Computed values

At the HSE06 on r2SCAN geometries level, the metal atom (of those within 4 Å) whose 1s level changes most at interstitial H (charge +1) in InGaZnO$_4$ (amorphous, low density, 5.24 g/cm³) (remark: such values missed their lab check; a learned potential made the glass; some sites aren't minima in HSE06) shows a size of the quadrupole coupling C_Q of ⁷¹Ga (mean over 11 sites where that is Ga) of 17.1 MHz, a size of the quadrupole coupling C_Q of ⁷¹Ga (lowest of 11 sites where that is Ga) of 7.4 MHz, a size of the quadrupole coupling C_Q of ⁷¹Ga (highest of 11 sites where that is Ga) of 29.3 MHz and a scatter (1σ) of the size of the quadrupole coupling C_Q of ⁷¹Ga (over 11 sites where that is Ga) of 6.3 MHz.